* a-InGaZnO4 (cooling rate 3 K/ps), O atom (bonded to 2 In, 1 Ga and 1 Zn at 1.98 to 2.26 Å), quenched, defect-free, sample ID 4: HSE06 on r2SCAN geometries (remark: such values missed their lab check; a learned potential made the glass) oxygen-17 quadrupolar coupling C_Q 2.90 MHz